Simulation summary

Compound & System & Theory & Remark & ¹⁷O quadrupolar coupling constant C_Q [MHz] & Asymmetry parameter η of the electric field gradient tensor \\
\hline
amorphous phase of InGaZnO$_4$ (270 K/ps quench) & O atom (bonded to 2 Ga and 1 Zn; 2.84 Å from the defect) at interstitial H (charge -1; as a hydroxyl; nearest metals Ga at 2.6 Å, Zn at 2.6 Å, Ga at 2.7 Å, Zn at 2.7 Å and In at 3.0 Å) & r2SCAN & such values missed their lab check; a learned potential made the glass; it may ionize in a larger cell; metals trap two of the electrons, and in HSE06 such forms are almost never as stable as charge +1; includes a lasting rearrangement of the glass & 5.84 & 0.18 \\